Computed values

[the study of a defect (r2SCAN+rVV10, against HSE06's band edges)] monoclinic Cs2SeS (#14), point defect H_i: ΔE_form(H_i, q = +1) at the VBM = 0.13 eV, defect formation energy at mid-gap under the most favorable growth conditions = 0.77 eV
[r2SCAN, against HSE06's band edges] rhombohedral Be4GeSi2BC3N (#160), point defect H_i: ΔE_form(H_i, q = +1) at the VBM = 2.83 eV